crystal & system & functional & remark & mass-weighted structural difference between the equilibrium geometries in charge states 0 and -1 [amu^½ Å] \\
\hline
Cl interstitial near the amorphous Al$_{2}$O$_{3}$/amorphous InGa$_{3}$Zn$_{2}$O$_{8}$ interface & interface 2, 1.3 Å into a-InGa$_{3}$Zn$_{2}$O$_{8}$, bonds to 1 Ga + 1 In + 1 Zn (q = +1) and to 1 Ga + 1 Zn (q = -1) & DFT-HSE06 & one site in one model; a metastable level; includes a wider rearrangement of the stack; the defect moves or rebonds away from this site; this method missed its lab check; includes rebonding & 26.1 \\